Calculated properties

## H-terminated Si(110) (one H per top-layer Si atom) vs. amorphous SiO2 with 4.1 OH/nm², initial uptake of bis(cyclopentadienyl)ruthenium with no inhibitor, precursor at 10 Pa
transition-state theory on optB88-vdW//r²SCAN+rVV10 (no better than guessing on published processes) results
remark: r2SCAN+rVV10 missed its lab check on sticking probabilities; first steps on ideal surfaces, not a film's selectivity; one patch of a glass that a learned potential made; the slab has a lower form; this approach missed its lab check on selectivity
log10 rate ratio of uptake, H-terminated Si(110) versus SiO2, at 150 °C: -9.1
log10 rate ratio of uptake, H-terminated Si(110) versus SiO2, at 250 °C: -8.0
log10 rate ratio of uptake, H-terminated Si(110) versus SiO2, at 350 °C: -7.3